DFT results

When a neutral Si vacancy (site 6 of 6) in Si3GeSn2 (space group P3m1) (36-atom cell) is calculated with r²SCAN, the mean outward NN displacement Δr around the defect is -0.575 Å and the largest atomic shift in the host crystal is 2.070 Å.

When a neutral copper antisite on the tantalum site (14-fold site) in Cu3Ta4 (space group No. 191) (28-atom cell) is calculated with r²SCAN, the mean outward NN displacement Δr around the defect is -0.015 Å and the largest atomic shift in the host crystal is 0.041 Å.